Simulation summary

Task: estimate the r²SCAN result for P trapped at a vacancy of Al in TiAl3 (titanium trialuminide) [I4/mmm, no. 139] (energetically preferred site on the aluminum sublattice, phosphorus adjacent to 4 Ti and 8 Al).
Answer: Bader charge of P -1.61 e and Bader volume of P 21.0 Å³

Task: estimate the PBEsol ΔSCF on r2SCAN+rVV10 geometries result for a surface O atom (bonded to H and 2 Al, and to Si of the adsorbate; level with the adsorbate-free surface's top heavy atom) beside the adsorbed product of the step O-H* + O-SiCl3* → (O)2SiCl2* + HCl (earlier: SiCl4 binds at O-H and loses Cl as HCl) on hydroxylated α-Al2O3 (0001) facet with bridge-bonded OH at a surface concentration of 15.3/nm² (coverage = 0.73/nm2) (remark: its lab check passed, but had no case like this; the product may have lower forms).
Answer: core-level O 1s binding energy (from the vacuum level of the adsorbate-free surface, calibrated to one measured line) 536.59 eV and core-level O 1s binding-energy shift (relative to the substrate's own line) 2.25 eV

Task: estimate the r2SCAN+rVV10 on r2SCAN geometries result for In_i in amorphous La2O3 (q = +3, midgap Fermi level, mean over the most stable site in each supercell) (remark: not checked against measurements; a learned potential made the glass; the glass settled further in some cells).
Answer: solution energy (against bulk In) -0.30 eV and solution energy (against a free In atom) -2.94 eV

Task: estimate the r²SCAN result for an O atom (bonded to 3 Ga; 3.09 Å from the defect) at interstitial H (charge -1; as a hydroxyl; nearest metals Ga at 2.4 Å, Ga at 2.5 Å, Ga at 2.9 Å, Ga at 3.0 Å and Ga at 3.2 Å) in a-GaZnO (Ga:Zn = 5:1) (remark: not checked against measurements; a learned potential made the glass; metals trap two of the electrons; includes a lasting rearrangement of the glass; without the cell's charged background, about 0.2 eV higher per unit of positive charge; with the core hole its sign may differ).
Answer: initial-state O 1s binding-energy shift (relative to its element's mean in the defect-free film) -0.37 eV and initial-state O 1s binding-energy shift (relative to the same atom without the defect) -0.57 eV

Q: What does LAK on r2SCAN geometries give for an O atom (bonded to 3 In at 2.05 to 2.14 Å) in a-InGaO (In:Ga = 2:1) (defect-free, melt-quenched sample 7) (remark: such values missed their lab check; a learned potential made the glass)?
A: The quadrupole coupling C_Q of ¹⁷O is 4.33 MHz.

Task: estimate the r²SCAN result for a complex of C-site F and a C-site vacancy in 4H-carborundum [P6_3mc, no. 186] (both on k sites of C, spin moment 1 μB in charge state 0 and 0 μB in charge state -1) (remark: one vibration describes it poorly; such values missed their lab check).
Answer: Huang Rhys factor (charge 0, from the geometry of charge -1) 18, effective phonon energy (charge 0, along the 0/-1 configuration coordinate) 31 meV, Huang Rhys factor (charge -1, from the geometry of charge 0) 17 and effective phonon energy (charge -1, along the 0/-1 configuration coordinate) 28 meV

Q: What does optB88-vdW//rev-vdW-DF2 give for the reaction Al(CH3CH(CH2)CH3)2(hfac)* → Al(CH3CH(CH2)CH3)(hfac)* + CH3CH(CH2)CH3* on Al/Cu-terminated θ-CuAl2(101) (hfac: hexafluoroacetylacetonate) (remark: the same calculation in rev-vdW-DF2 missed its lab check; the barrier may be far too high, as the top wasn't joined to the reactant; no saddle, as the path falls straight to the products; further bonds break past the saddle)?
A: The energy of the proposed path's top relative to the gas-phase reactant is -1.78 eV.

Task: estimate the r2SCAN on HSE06 geometries result for Tc on Ga's site in β-Ga2O3 [C2/m] (charge +3, spin 1/2, on the Ga site with 4 O at a mean 1.84 Å, about Cs symmetry, nucleus: Tc with 4 O at 1.73 to 1.76 Å, part of the defect and with the most spin) (remark: not checked against measurements).
Answer: quadrupole coupling eQVzz/h of ⁹⁹Tc -18.4 MHz